At the GLLB-SC level, AlB₂N₃ (space group I-4m2) shows a computed band-gap energy of 5.46 eV.
According to PW91, the titanium tungsten germanide TiWGe (space group R3m) has a ΔE_f of 0.14 eV/atom.